First-principles data

Sb2Ga2PAs3 (space group Pm)
functional: PBEsol
S-wave velocity of the polycrystalline material: 1.883 km s⁻¹
θD^el: 211.9 K